mBEEF predicts that tetragonal Cs₄RbCuO₂Se [P4/mmm] has an energy of formation of -1.2 eV per atom.